First-principles data

2H-AlN, complex of aluminum-site calcium and aluminum-site gallium (Ca_Al–Ga_Al), charge 0, spin 1/2, about C1 symmetry, nucleus: Al with 4 N at 1.86 to 1.90 Å, 1.9 Å from the atom with the most spin
functional: DD-PBE0 on HSE06 geometries
remark: the isotropic part lacks core polarization
isotropic ²⁷Al HFCC: -27.3 MHz
²⁷Al dipolar hyperfine coupling b (A∥ = a_iso + 2b): 0.84 MHz

alpha-Al2O3, aluminum-site molybdenum (Mo_Al), charge 0, spin 3/2, about C3 symmetry, nucleus: Al with 6 O at 1.84 to 2.02 Å, 2.7 Å from the atom with the most spin
functional: HSE
remark: the isotropic part lacks core polarization
isotropic ²⁷Al HFCC: -2.29 MHz
²⁷Al dipolar hyperfine coupling b (A∥ = a_iso + 2b): 0.72 MHz